wurtzite zinc sulphide (#186), (10-10) face, film thickness 9.8 Å by r²SCAN → electron affinity 3.4 eV [measured: ZnS (phase not stated): electron affinity 3.9 eV (300 K)]
zinc blende aluminum arsenide, (110) face, film thickness 4.0 Å by WC → electron affinity 3.7 eV [measured: AlAs (F-43m): electron affinity 3.5 eV (approximate value)]
Al3P2As (Imm2), (100) surface, 3.9 Å film by PBE+D3 → electron affinity 3.7 eV
ordered InSe0.75S0.25 (#12), sheet, 1 monolayer by PBE+D3(BJ) (remark: doubtful) → electron affinity 4.4 eV
HfSSe (P3m1), sheet, 5 layers by vdW-DF-cx (remark: doubtful) → electron affinity 5.0 eV
SrPbF4 (#166), (11-20) face, film thickness 4.1 Å by GGA-PBEsol → electron affinity 1.4 eV
V2MoO8, sheet by r2SCAN+D3(BJ) (remark: doubtful) → electron affinity 7.2 eV
GeSiO4 (P-421m), (001) surface, 16.7 Å film by DFT-LDA → electron affinity 5.8 eV
LiCuS (#194), (11-20) face, film thickness 5.8 Å by B3LYP → electron affinity 2.7 eV
MgSn5O6 (Pm), sheet, 1 layer by revTPSS (remark: doubtful) → electron affinity 2.2 eV
Mg3SeTe2 (#186), (10-10) face, film thickness 3.9 Å by GGA-PBE → electron affinity 3.0 eV
WMoS4, In substituting for Mo in a sheet, under +1% of biaxial strain in its plane, 25% In by GGA-PBE → electron affinity 5.5 eV
SnSi7 (Cmm2), (010) surface, 14.3 Å film, hydrogen-capped by GGA-PBEsol → electron affinity 4.0 eV
CaCN2 (calcium cyanamide) (#166), (11-20) face, film thickness 9.3 Å by HSE06@PBE → electron affinity 1.3 eV
CuPt-ordered InGaSb2 (R3m), (11-20) surface, 8.9 Å film by r2SCAN+D4 → electron affinity 3.9 eV
YNbO4 (P2/c), (001) surface, 10.5 Å film by SCAN → electron affinity 3.6 eV
rock salt magnesium oxide, (001) face, film thickness 8.4 Å by GGA-PBE → electron affinity 1.6 eV [measured: MgO (Fm-3m): electron affinity 1 eV]
MgTaNbO6 (P42nm), (100) surface, 4.8 Å film by GGA-PBEsol → electron affinity 5.2 eV
ordered WS0.5Se1.5 (#10), sheet, 2 layers thick by GGA-PBE → electron affinity 3.6 eV
CsGaS2-mC16 (#15), (001) face, film thickness 8.3 Å by GGA-PBEsol → electron affinity 2.3 eV
Al2O3 (aluminum oxide) (#160), (11-20) face, film thickness 6.0 Å by HSE06@PBE → electron affinity 2.1 eV [measured: Al2O3 (amorphous): electron affinity 3 eV]
ordered In0.75Ga0.25As (#8), (010) face, film thickness 8.5 Å by GGA-PBEsol → electron affinity 4.0 eV
In5GaP6 (#157), (10-10) face, film thickness 12.5 Å by HSE06@PBE → electron affinity 3.8 eV
Al2PAs (P3m1), (11-20) surface, 5.9 Å film by HSE06@PBE → electron affinity 4.2 eV